Simulation summary

Compound, Case, Functional, Remark, "Adsorption energy of the intact molecule, negative when bound [eV]"
amorphous Al₂O₃ surface with an OH density of 7.2 nm⁻², "dicarbonyl(methylcyclopentadienyl)(nitrosyl)molybdenum adsorbed on a full inhibitor layer of acetic acid (bound by AcOH + OH* → C2H3O2* + H2O; 5.4 per nm²), in-plane cell area 1.11 nm²", optB88-vdW//r2SCAN+rVV10, not checked against measurements; one patch of a glass that a learned potential made; the reference layer relaxed to a lower form; the slab has a lower form, -0.83
amorphous SiO₂ surface with an OH density of 4.1 nm⁻², "bis(ethylcyclopentadienyl)ruthenium adsorbed on a full inhibitor layer of pivalic acid (bound by tBuCOOH + OH* → C5H9O2* + H2O; 2.8 per nm²), less one molecule per cell,, in-plane cell area 1.45 nm²", ωB97M-V//r2SCAN+rVV10, not checked against measurements; one patch of a glass that a learned potential made; the slab has a lower form, -1.08
clean Ru(0001) surface, "HfCl4 adsorbed on a full inhibitor layer of methanesulfonic acid (bound by MeSO3H → CH3SO3* + ½ H2; 5.7 per nm²), less one molecule per cell,, in-plane cell area 1.57 nm²", rev-vdW-DF2//r2SCAN+rVV10, "not checked against measurements; a better pose may have been missed; the inhibitors move aside, over an unknown barrier", -1.36
clean W(110) surface, "Mo(CO)6 adsorbed on a full inhibitor layer of methanesulfonic acid (bound by MeSO3H → CH3SO3* + ½ H2; 6.1 per nm²), in-plane cell area 1.48 nm²", rev-vdW-DF2//r2SCAN+rVV10, not checked against measurements, -0.29